DFT-PBE predicts that Pb incorporated on the Sc sublattice (site 1 of 2) in Y₂Sc₂AlN₅ (space group #8) (25% Pb) (remark: doubtful: the moment doesn't fit the electron count, so bands are partly filled on this k-mesh) has a net spin magnetization integrated over the cell of 0.857 μ_B and a maximum local spin moment of 0.147 μ_B.
DFT (r2SCAN) predicts that the (110) facet of cubic Li₂S (8.1 Å film) has an electron affinity of 1.44 eV.